DFT results

compound  symmetry  method  volume [Å³/atom]
AgLaBaS₃  No. 11  GGA-PBEsol  24.3
Re₂STe₃  No. 2  PET-OMAD-S+D3(BJ) (machine-learned potential)  21.6
CuMgP  No. 189  r2SCAN meta-GGA  14.6
Pt₂TeSe  No. 187  PET-MAD-S 1.6 (machine-learned potential)  20.4
RuFeK₂S₆  No. 160  r2SCAN-L  22.0
Ag₂SrTe₂  No. 15  r2SCAN meta-GGA  31.3
Cr₃Mo₃W₆C₇N₅  No. 1  GGA-PBEsol  9.6
GaB₂As₃  No. 8  r2SCAN meta-GGA  16.4